Relaxed structures from a DFT study of Ca on Al's site next to Y on Al's site in AlN (P63mc)

They can include metastable forms, forms that only their symmetry keeps from distorting, and reference structures, such as a clean host or a free molecule. Many lattices were held, and may come from another functional. Learned potentials proposed many of the starting structures, and made any amorphous part.

A supercell with the defect (78 Al, 1 Ca, 80 N and 1 Y atoms, charge +1, net moment 2 μB), relaxed in HSE06:
160
Lattice="-12.4285 0 0 6.2142 -5.3817 9.9579 -1.5536 13.4542 0" pbc="T T T"
Al -3.113 1.805 0.009
Al -12.442 1.882 0.003
Al -7.741 4.511 0.019
Al -4.663 4.475 0
Al -1.57 4.508 0.001
Al -3.127 7.142 0.019
Al -12.433 7.175 0.004
Al -9.299 7.154 0.019
Al -6.206 7.18 0.015
Al -1.61 9.81 0.032
Al -4.667 9.867 0.022
Al -3.176 12.543 0.035
Al -6.221 12.573 0.025
N -7.769 -0.9 1.897
N -4.662 -0.889 1.911
N -1.572 -0.883 1.927
N -9.324 1.792 1.889
N -6.214 1.782 1.887
N -3.107 1.799 1.901
N -0.001 1.803 1.902
N -10.884 4.482 1.883
N -7.759 4.496 1.943
N -4.653 4.484 1.896
N -1.556 4.49 1.897
N -9.311 7.17 1.94
N -6.213 7.179 1.927
N -3.113 7.168 1.909
N -0.005 7.181 1.893
N -1.559 9.846 1.925
N -10.879 9.873 1.89
N -7.759 9.876 1.895
N -4.657 9.874 1.911
N -10.879 -0.894 2.104
Al -10.881 0.918 2.538
Al -7.772 0.894 2.478
Al -4.657 0.9 2.492
Al -1.553 0.905 2.5
Al -9.339 3.581 2.456
Al -6.192 3.568 2.457
Al -3.1 3.589 2.488
Al -0.007 3.594 2.491
Al -10.894 6.269 2.457
Al -7.751 6.288 2.522
Al -4.657 6.271 2.495
Al -1.555 6.279 2.484
Al -9.319 8.995 2.458
Al -6.21 8.983 2.494
Al -3.111 8.962 2.502
Al 0 8.973 2.493
Al -1.58 11.648 2.527
Al -10.862 11.657 2.539
Al -7.765 11.67 2.492
Al -4.667 11.671 2.507
N -6.186 3.56 4.348
N 1.524 6.266 4.348
N -9.327 9.008 4.346
N -9.305 -1.792 4.423
N -6.21 -1.777 4.388
N -3.106 -1.776 4.392
N -0.024 -1.805 4.421
N -7.769 0.902 4.384
N -4.65 0.898 4.389
N -1.548 0.907 4.397
N 1.543 0.919 4.423
N -9.349 3.57 4.352
N -3.096 3.585 4.385
N -0.002 3.594 4.394
N -4.648 6.27 4.39
N -1.549 6.275 4.373
N -6.209 8.994 4.39
N -3.107 8.969 4.388
N 0.005 8.974 4.393
N -7.768 6.279 4.517
Al -7.763 4.4 4.823
Al -9.393 7.224 4.827
Al -7.762 -0.89 4.987
Al -4.654 -0.892 4.981
Al -1.555 -0.884 4.992
Al 1.542 -0.897 4.951
Al -9.327 1.781 4.974
Al -6.203 1.773 4.965
Al -3.1 1.794 4.981
Al -0.007 1.805 4.993
Al -4.649 4.47 4.955
Al -1.553 4.489 4.975
Al 1.548 4.484 4.96
Al -6.135 7.227 5.015
Al -3.087 7.18 4.961
Al -0.014 7.18 4.958
Al -7.772 9.888 4.955
Al -4.64 9.894 4.971
Al -1.558 9.865 4.99
Al 1.547 9.881 4.981
N -7.77 4.051 6.738
N 2.743 7.392 6.74
N -6.231 -3.568 6.846
N -4.653 4.46 6.849
N -3.036 7.193 6.841
N 0.004 -3.581 6.888
N 3.08 -3.554 6.879
N -3.05 -3.516 6.852
N -7.768 -0.893 6.88
N -4.649 -0.898 6.885
N -1.538 -0.866 6.888
N 1.541 -0.898 6.868
N -6.196 1.747 6.87
N 3.092 1.744 6.872
N -3.098 1.793 6.882
N 0.003 1.809 6.891
N -1.544 4.489 6.881
N 1.575 4.497 6.878
N -0.024 7.192 6.856
N -6.005 7.304 6.903
Ca -7.879 6.21 7.202
Al -4.547 6.267 7.418
Al -6.165 9.091 7.42
Al -6.211 -1.77 7.466
Al -3.078 -1.756 7.478
Al -0.005 -1.79 7.467
Al 3.093 -1.761 7.463
Al -7.766 0.884 7.474
Al -4.632 0.881 7.477
Al -1.544 0.909 7.484
Al 1.527 0.87 7.471
Al -6.115 3.498 7.497
Al 3.015 3.476 7.519
Al -3.086 3.577 7.474
Al -0.007 3.585 7.479
Al -1.551 6.279 7.474
Al 1.427 6.257 7.518
Al -3.103 8.976 7.454
Al -0.011 8.982 7.472
Al 3.084 9.102 7.505
N -4.661 -4.184 9.272
N -4.415 6.137 9.269
N -1.564 -4.491 9.363
N 1.558 -4.481 9.368
N 4.669 -4.478 9.379
N -0.001 -1.796 9.378
N 3.105 -1.788 9.364
N -6.242 -1.729 9.359
N -3.072 -1.722 9.381
N -4.655 0.914 9.378
N -1.532 0.905 9.386
N 1.541 0.881 9.372
N 4.652 0.914 9.369
N -3.066 3.537 9.375
N 3.063 3.529 9.381
N -6.213 3.596 9.369
N 0.011 3.585 9.373
N 4.418 6.136 9.399
N -1.501 6.275 9.365
N 1.5 6.276 9.379
Al -0.004 -3.593 9.947
Al -3.083 -3.508 9.944
Al -4.664 -0.885 9.945
Y -6.211 7.187 9.857
Al -4.604 4.437 9.951
Al -1.538 4.486 9.954
Al -3.039 7.158 9.952
